First-principles data

formula & symmetry & functional & calculated band gap Eg [eV] \\
\hline
GaAlTe2 & R3m & HSE06 hybrid DFT & 1.64 \\
Cs1 K1 O3 Zn2 & Cm & HSE06 hybrid DFT & 3.14 \\
Hg16 Li4 Mn2 Se32 Zn13 & Cmm2 & r²SCAN+rVV10 & 0.00 \\
F4 O4 Te1 Zn3 & P2/c & DD-r²SCANH with spin-orbit coupling & 5.13 \\
ordered K₀.₅Na₀.₅GaO₂ & C2 & HSE06 hybrid DFT & 4.54 \\
C24 Ca11 Th1 & C2/m & r²SCANh & 0.33 \\
Ca1 Cd2 Cl1 H1 Hg2 O5 & R3̄m & HSE06+D3 & 2.56 \\
Ca1 Lu1 O4 Y1 & Pnma & HSE06 hybrid DFT & 5.07 \\
AlRhO3 & P63/mmc & DD-r²SCANH with spin-orbit coupling & 4.03 \\
Cu2SnSeS2 & Cmc21 & HSE06 hybrid DFT & 0.59 \\
Pb2WMoO8 & I-4 & r²SCAN+rVV10 & 3.07 \\
Br1 Ga1 S3 Zr1 & R3̄ & r²SCAN+rVV10 & 1.00 \\